DFT results

When the initial uptake of tricarbonyl(trimethylenemethane)ruthenium with no inhibitor on bare NiAl(110) versus amorphous SiO2 with 4.1 OH per nm² (precursor at 10 Pa) is calculated with transition-state theory on rev-vdW-DF2//r2SCAN+rVV10 (no better than guessing on published processes) (remark: this method missed its lab check on sticking probabilities; first steps on ideal surfaces, not a film's selectivity; one patch of a glass that a learned potential made; the reference surface relaxed to a lower form; the slab has a lower form; this approach missed its lab check on selectivity; uptake on NiAl(110) may be too high), the decimal log of the ratio of uptake rates on NiAl(110) and on SiO₂ at 150 °C is 8.7.